Simulation summary

* Zr5Ga3, (101) slab, about 7 Å thick, with Si for the outermost Ga: GGA-PBEsol avg. NN distance rNN 2.731 angstrom, vertical distance between the top and bottom atoms 5.766 angstrom, distance from a substituted site to the nearest host atom in the film 2.682 angstrom
* (10-10) ZnTe surface (space group P6_3mc), 11.1 Å film: PET-OMat-S+D3(BJ) (machine-learned potential) surface energy per unit area 0.51 J/m^2; vs measured: ZnTe (F-43m): surface energy 0.56 J/m² ((110) face, fracture energy, fracture experiments)